Calculated properties

crystal	space group	system	theory	remark	result	experiment
baddeleyite (zirconium oxide)	-	Rh substitutional on Zr (Rh_Zr), net magnetization 1 μB (q = -4), 0 μB (q = -5), metastable geometry for q = -5	r²SCAN	one charge is never the lowest (negative U); it has rearranged away from the named sites; one charge would lose its carrier to a band; the host also self-traps holes; such energies were too low in their lab check	vertical emission energy for recombination of a valence band hole with the defect in charge state -5 2.84 eV	-
2H-MoS2 (space group P63/mmc) with Ta replacing 4.17% of the Mo atoms (7.7×10²⁰ cm⁻³)	-	bulk layered structure, periodically repeated neutral impurities, r2SCAN+rVV10 lattice of the pure host, spin-orbit coupling not included	r²SCAN on r²SCAN+rVV10 geometries	not checked against measurements	Fermi energy below the valence band edge for jellium doping of the pure host to the same hole density 0.380 eV	-
zirconium-doped tetragonal HfO2 (P42/nmc) at 25% cation substitution, dopants stacked in consecutive adjacent cation planes normal to the polar structure's b axis	-	σ = 0, Hf24Zr8O64 supercell	HSE06	-	calculated energy gap (counting any defect levels) 6.1 eV	-
initially clean Si(111)-(2×2) adatom–rest-atom surface after adsorption of 5.2 H atoms per nm²	-	A = 1.53 nm² per surface cell	r²SCAN+rVV10	a rebuilt layer, which a real surface needn't reach; from a provisional projection	ICOHP_avg,before of retained Si–Si back bonds for surface Si that ends up bonded to 1 added H -5.12 eV; bond-averaged ICOHP for intact back bonds from surface Si with 1 added H to neighboring Si, after modification -5.43 eV	-
an isolated pair of neutral Nb and Ir atoms	-	lowest electronic state found, relative to the separate atoms	scalar-relativistic r²SCAN	not checked against measurements; lacks spin-orbit coupling, which matters here	potential energy of interaction with the atoms 1.1 Å apart 137.9 eV; potential energy of interaction with the atoms 1.2 Å apart 82.39 eV; potential energy of interaction with the atoms 1.3 Å apart 47.84 eV; potential energy of interaction with the atoms 1.4 Å apart 26.21 eV; potential energy of interaction with the atoms 1.5 Å apart 12.85 eV; potential energy of interaction with the atoms 1.6 Å apart 4.690 eV	-
iridium (701)	Fm-3m	vicinal to (100), no surface reconstruction	RPBE on rescaled PBEsol geometries	not checked against measurements	work function Φ 5.2 eV	Ir (fcc, Fm-3m): work function 5.27 eV
non-crystalline In-Zn oxide of metal composition In:Zn = 1:1	-	O atom (bonded to 2 In and 1 Zn at 1.93 to 2.08 Å), non-defective cell, melt-quench realization 3	r²SCAN with semicore states	such values missed their lab check; a learned potential made the glass	¹⁷O QCC (C_Q) 3.88 MHz	-
gas-phase reaction [AlMe2(OH)]2 → 2 AlMe2(OH)	-	-	a collision-limit estimate on PBE0-D3(BJ)	not checked against measurements	maximum possible log10 k∞ at 200 °C, k∞ in s⁻¹ -4.8; maximum possible log10 k∞ at 300 °C, k∞ in s⁻¹ -0.5; maximum possible log10 k∞ at 400 °C, k∞ in s⁻¹ 2.6	-